We ran PBEsol on HfTiSi2 (R-3m) and found that its lattice parameter along the a axis is 3.786 Å, its lattice constant c is 16.58 Å, its mass per unit volume is 6.841 g/cm³, its average nearest-neighbor distance ⟨d_NN⟩ is 2.557 Å and its smallest interatomic separation is 2.527 Å.

We ran PBEsol on Mg2SnSiN4 (I-4) and found that its lattice parameter along the a axis is 4.711 Å and its lattice constant c is 8.796 Å.